DFT results

crystal  space group  case  method  remark  result
Cu2CdSnTe4  I-42m  -  PBE0-1/3  -  calculated E_gap (HOMO-LUMO) 1.812 eV
Sn2Pt2S7Se  Pm  Cl substituting for S (site 7 of 7), 1 in 14  rVV10  -  calculated E_gap (HOMO-LUMO) 0.140 eV
Cd₂Hg₂STe₃  R3m, rhombohedral  -  hybrid DFT (HSE06)  -  calculated E_gap (HOMO-LUMO) 0.132 eV
In6N4PAs  P3m1  C substituting for N (site 3 of 4), 1 in 12  hybrid DFT (HSE06)  -  calculated E_gap (HOMO-LUMO) 0.000 eV
InAsO4  Cmcm  neutral In vacancy, 36-atom cell  hybrid DFT (HSE06)  -  calculated E_gap (HOMO-LUMO) 1.797 eV; total magnetization of the cell 3 Bohr magnetons; highest spin magnetic moment among all atomic sites 0.759 Bohr magnetons
Bi2Se3O10  C2/c  P substituting for Se (3-fold site), 1 in 6  DFT-PBEsol  -  calculated E_gap (HOMO-LUMO) 0.733 eV
wadsleyite (dimagnesium silicate)  Imma, orthorhombic  Sb at the Si position (Sb_{Si}), sublattice concentration 1/4  M08-SO  -  calculated E_gap (HOMO-LUMO) 4.213 eV; total magnetization of the cell 1 Bohr magnetons; highest spin magnetic moment among all atomic sites 0.389 Bohr magnetons
Cu₂HgSnTe₄  I4̄2m, tetragonal  Ge at the Te position (Ge_{Te}), sublattice concentration 1/16  DFT (LDA)  -  calculated E_gap (HOMO-LUMO) 0.000 eV
BeCdZn₂S₄  Cm, monoclinic  Cl at the S position (Cl_{S}) (site 1 of 8), sublattice concentration 1/16  RS-DDH  -  calculated E_gap (HOMO-LUMO) 0.000 eV
LiAg₂SbSe₄  I4̄, tetragonal  Au at the Ag position (Au_{Ag}) (site 2 of 2), sublattice concentration 1/8  hybrid DFT (HSE06)  -  calculated E_gap (HOMO-LUMO) 1.010 eV
GaB2P3  P3m1  neutral P vacancy (site 6 of 6), 48-atom cell  r2SCAN+D3(BJ)  -  calculated E_gap (HOMO-LUMO) 0.000 eV
CaAgBi  Cmc2₁, orthorhombic  Pt at the Ag position (Pt_{Ag}), sublattice concentration 1/8  hybrid DFT (HSE06)  -  calculated E_gap (HOMO-LUMO) 0.000 eV
Ga₅Al₃P₅As₃  P1, triclinic  neutral Ga vacancy defect (Vac_{Ga}) (site 2 of 5), 32-site supercell  DFT-PBEsol  doubtful: the moment doesn't fit the electron count, so bands are partly filled on this k-mesh  calculated E_gap (HOMO-LUMO) 0.000 eV
In₆AlAs₄Sb₃  R3m, rhombohedral  neutral In vacancy defect (Vac_{In}) (site 1 of 6), 42-site supercell  DFT-PBEsol  doubtful: it relaxed to a cell whose proportions differ from the given one's by over 8%  calculated E_gap (HOMO-LUMO) 0.000 eV
ZrS₂I₂  -  Se at the I position (Se_{I}) in a sheet, sublattice concentration 1/12  r2SCAN+D3(BJ)  -  calculated E_gap (HOMO-LUMO) 0.766 eV
SC16 gallium monoarsenide  Pa3̄, cubic  Bi at the As position (Bi_{As}), sublattice concentration 1/16  WC  -  calculated E_gap (HOMO-LUMO) 0.000 eV
gallium(III) antimonide (GaSb)  -  Ni at the Ga position (Ni_{Ga}), sublattice concentration 1/16  DFT (r2SCAN)  doubtful: the moment doesn't fit the electron count, so bands are partly filled on this k-mesh  calculated E_gap (HOMO-LUMO) 0.000 eV
In3Ga2As3Sb2  F222  Ge substituting for Ga, 1 in 6  hybrid DFT (HSE06)  -  calculated E_gap (HOMO-LUMO) 0.000 eV
CuHgInTe₃  Cm, monoclinic  neutral Cu self-interstitial (Cuᵢ), 36-site supercell  DFT-PBEsol  -  calculated E_gap (HOMO-LUMO) 0.000 eV
SnGe₇Si₄  Pm, monoclinic  As at the Si position (As_{Si}) (next to 3 Ge and 1 Si), 25% As doping  SOGGA11  -  calculated E_gap (HOMO-LUMO) 0.000 eV
cubic indium digermanate  -  Co at the In position (Co_{In}), sublattice concentration 1/8  r2SCAN+rVV10  -  calculated E_gap (HOMO-LUMO) 0.433 eV
Ga₄NP₂As  Pm, monoclinic  Se at the N position (Se_{N}), sublattice concentration 1/4  DFT-PBEsol  -  calculated E_gap (HOMO-LUMO) 0.000 eV
Rb2K4SbBi  P-6m2  Cs substituting for Rb (next to 3 Bi and 6 K), 1 in 6  DFT-PBEsol  -  calculated E_gap (HOMO-LUMO) 0.000 eV
MgBi2O6  P42/mnm  -  r2SCAN+rVV10  doubtful: the k-points may have missed a band edge, or a crossing of bands  calculated E_gap (HOMO-LUMO) 0.041 eV